r2SCAN meta-GGA gives I_i in orthorhombic titanium monosilicide (TiSi) (space group Pnma) (another low site, I takes a site of Si and pushes that atom out, I next to 7 Ti and 3 Si, host Si displaced off the lattice sites, 0.24 Å from the nearest ideal Si site) a closest I-Ti contact of 2.56 Å and a closest I-Si contact of 2.76 Å.